First-principles data

Calculations on V3MoO6 (R3, rhombohedral) (lattice fixed to that of Nb3MoO6) with r2SCAN (remark: doubtful) yield a mean distance to the nearest neighbour of 2.034 Å and a mean distance from the V site to its 6 nearest neighbours of 2.096 Å.
With PET-MAD-S 1.6 (machine-learned potential), we obtain for In4GaYN6 (Cm, monoclinic) a lowest optical phonon at the zone centre (negative if imaginary) of 97.30 cm⁻¹.
With PBEsol, we obtain for CrNbTe2O10 (P4, tetragonal) a density of states within about 0.4 eV of the Fermi level of 0.182 states/eV per atom.
With PBE, we obtain for Ge2BiSbTe5 (Cm) a lattice constant a of 13.78 Å, a lattice constant b of 6.164 Å, a lattice constant c of 9.729 Å, a density of 6.218 g/cm³, a mean distance to the nearest neighbour of 2.853 Å and a β of the conventional cell of 133.9 °.